Simulation summary

Task: estimate the r2SCAN+rVV10 result for the band of the antisymmetric Si-Cl stretch of Cl bonded to Si (the lower in wavenumber of 2 such; one mode per cell) at the reacting site after the step O-H* + SiCl4 → O-SiCl3* + HCl on amorphous SiO2 with 4.1 OH per nm² (1.5 nm² cell) (remark: not checked against measurements; one small patch, and a learned potential made the glass; the product may have lower forms).
Answer: infrared intensity (per cell, field normal to the surface) 60 km/mol